Simulation summary

The reaction P=O + H2 → P(H)-OH of one molecule with one P=O bond in BPSG dielectric containing three boron and two phosphorus atoms per 14 silicon atoms (represented by Si28B6P4O75) (at one 1.45 Å bond picked as typical, with the attacked P bonded to O at 1.45, O at 1.57, O at 1.57 and O at 1.58 Å, and the double bond's O to 1 P, at the transition state) was studied in r²SCAN+rVV10 (remark: the glass is a bond-switching model), where its magnitude of the imaginary frequency with all other glass atoms fixed equals 1470 cm⁻¹, its r(P···O), attacked P to double-bond O equals 1.55 Å, its distance between the attacked P and the attacking H of the molecule equals 1.86 Å, its H–H separation between the attacking and transferring atoms of the molecule equals 1.11 Å and its d(O–H) between the double bond's O and the transferred H equals 1.18 Å. Within r²SCAN+rVV10, the reaction Se-Se + H2O → Se-OH + H-Se of one molecule with one Se-Se bond in As2Se3 in the amorphous state (at one 2.46 Å bond picked for a low transition state, with the attacked Se bonded to 1 As and 1 Se, and the leaving Se to 1 As and 1 Se at an angle of 80° to the bond, at the transition state) (remark: a learned potential made the glass) is found to have a magnitude of the imaginary frequency with all other glass atoms fixed of 125 cm⁻¹, a r(Se_attacked···Se_leaving) of 3.67 Å, a Se–O distance (attacked atom to the molecule's O) of 2.04 Å, an interatomic distance between the reacting molecule's O and the migrating H of 1.62 Å and an internuclear distance r from the migrating H to the leaving-group Se of 1.53 Å.